Computed values

[HSE06 ΔSCF on r²SCAN geometries] amorphous In-Ga-Zn oxide (In:Ga:Zn = 10:1:1), In atom (with a share of the trapped electrons; neighbours O at 2.14, 2.15 and 2.26 Å; nearest metal In at 2.85 Å; 2.05 Å from the defect) at an O vacancy (charge 0; the missing O was bonded to 3 In and 1 Zn; nearest metals In at 2.1 Å, In at 2.1 Å, Zn at 2.6 Å, In at 2.9 Å and Zn at 3.7 Å) (remark: not checked against measurements; a learned potential made the glass): ΔBE(In 3d) relative to the In mean in the defect-free film = 0.00 eV